crystal  space group  method  linear specific heat coefficient at the r2SCAN level [mJ/(mol K²)]
Na2AgSn  F-43m  r²SCAN with the coupling to phonons  5.24
Sr4NiPtCu2  P-6m2  r²SCAN with the coupling to phonons  16.17
TlPb6S7  No. 148  r²SCAN with the coupling to phonons  19.30
YBeBr  P-3m1  r²SCAN with the coupling to phonons  6.53
Hf2IrSi2  No. 127  r²SCAN with the coupling to phonons  6.37
Lu2NiPd  P4/mmm  r²SCAN with the coupling to phonons  6.81
C15 YRh2  -  r²SCAN with the coupling to phonons  4.25
BaAlSi  No. 187  r²SCAN with the coupling to phonons  5.60
SrPtAl2  Cmcm  r²SCAN with the coupling to phonons  5.69
LiPdH  No. 187  r²SCAN with the coupling to phonons  1.45
Nb4CuSi  P4/mcc  r²SCAN with the coupling to phonons  20.57
Zr6RuBiSe  No. 174  r²SCAN with the coupling to phonons  24.15